PBEsol run on HfO2 in the polar orthorhombic Pca2_1 phase, (001) film, 0% biaxial strain, homogeneous switching with exchange of the polar and spacer layers (remark: the same calculation in r2SCAN+rVV10 missed its lab check; real films switch at far lower fields) finished: forward intrinsic coercive field (maximum-slope estimate from the switching path) = 18.7 MV/cm, backward-switching intrinsic Ec, from the steepest gradient of the energy–polarization path = 19.2 MV/cm